Compound & System & Theory & Remark & Result \\
\hline
atomic O adsorbed on Mo(321) precovered with 18.9 O per nm² & 1.11 nm² cell & r2SCAN+rVV10//rev-vdW-DF2 & the same calculation in rev-vdW-DF2 missed its lab check on clean surfaces; the surface itself rearranges; the layer rearranges into a higher form than its reference, and a lower one may exist; an adsorbed state may be short-lived; the layer has a lower arrangement that the search missed; may include a further rebuilding of the surface & formation energy (reference species: H$_2$O(g), H$_2$(g)) 0.31 eV; adsorption energy penalty vs. the clean surface (positive = weaker binding) 2.26 eV \\
gallium zinc oxide (amorphous, 1 Ga per 1 Zn) & Ga atom (bonded to 5 O; 3.31 Å from the defect) at interstitial H (charge -1; as a hydroxyl; nearest metals Zn at 2.3 Å, Zn at 2.5 Å, Zn at 2.6 Å, Zn at 2.6 Å and Ga at 2.8 Å) & DFT-r2SCAN & such values missed their lab check; a learned potential made the glass; metals trap two of the electrons & ⁷¹Ga quadrupolar coupling constant C_Q 10.5 MHz; electric field gradient asymmetry parameter 0.42 \\
AlN (space group P63mc) with 1.39% Si occupancy of the Al sites (6.7×10²⁰ Si atoms per cm³) & neutral-dopant supercell, cell held at the pristine r2SCAN lattice, mirror-only site symmetry, spin-orbit coupling omitted & TASK on r2SCAN geometries & not checked against measurements; another form is close in energy, and other methods may prefer it & ΔE$_{VBM}$ (doped minus undoped, host cores aligned) -0.009 eV; valence-band-edge spectral weight after doping 98 %; atom-projected weight of Si at the valence band edge E$_V$ 0.1 %; difference in valence band edge energy between spin channels (minority minus majority) 0.005 eV; CBM energy of the doped crystal relative to the pristine CBM, after alignment at the host cores -0.010 eV; CBM spectral weight 90 % \\
Al(N(CH3)2)3 adsorbed on Al/Ni-terminated NiAl(110) precovered with 1.2 iPr-dad per nm² & 1.64 nm² cell, iPr-dad: 1,4-diisopropyl-1,4-diazabutadiene & rev-vdW-DF2 & - & minimum adsorbate–surface Al–Ni distance 2.46 angstrom; shortest bond from adsorbate Al to surface Al 2.84 angstrom; minimum adsorbate–surface N–Al distance 2.03 angstrom; longest Al-N bond length in the adsorbate 1.98 angstrom; longest C-N bond length in the adsorbate 1.48 angstrom \\